DFT results

Q: What does anisotropic Eliashberg theory in r2SCAN give for LiPdCuSi (F-43m)?
A: The anisotropic Migdal–Eliashberg critical temperature T$_c$ calculated with r²SCAN is 0.8 K.

Q: What does anisotropic Eliashberg theory in r2SCAN give for Tl$_2$CoPt$_3$Se$_6$ (P-3m1)?
A: The anisotropic Migdal–Eliashberg critical temperature T$_c$ calculated with r²SCAN is 0.0 K.